Simulation summary

Crystal, Space group, Case, Method, Remark, Result
orthorhombic WTiO5, No. 31, -, DFT (PBEsol), -, calculated smallest direct gap 1.365 eV
orthorhombic MoWO6, No. 38, at 6 GPa, DFT (PBE), doubtful, hole mass (harmonic mean over directions) 1.587 m_e